DFT results

Within HSE06 at r²SCAN's lattice, N on P's site next to interstitial H in zinc-blende InP (F-43m) (charge +1, C3v symmetry) is found to have a d(H–N) at the defect (64-atom host supercell, 1 k-point) of 1.023 Å.